Simulation summary

* GeSSe, ultrathin sheet: DFT (LDA) mean in-plane Young's modulus of the sheet 84.10 N/m
* HfS2 (hafnium disulfide), ultrathin sheet: DFT (LDA) mean in-plane Young's modulus of the sheet 83.61 N/m
* CdZnBr4, sheet: DFT-PBEsol mean in-plane Young's modulus of the sheet 30.30 N/m
* SnGeS4, sheet: DFT-PBE mean in-plane Young's modulus of the sheet 72.49 N/m
* NaSbBr4, ultrathin sheet: DFT-PBEsol mean in-plane Young's modulus of the sheet 14.38 N/m
* MnZnPCl, ultrathin sheet: DFT-PBE (remark: not the ground state) mean in-plane Young's modulus of the sheet 43.35 N/m, largest spin moment on one atom 4.163 μB
* Sc2SeTe2, ultrathin sheet: DFT-PBEsol mean in-plane Young's modulus of the sheet 71.63 N/m
* SiSe2 (silicon diselenide), ultrathin sheet: MACE-MPA-0 (machine-learned potential) mean in-plane Young's modulus of the sheet 74.59 N/m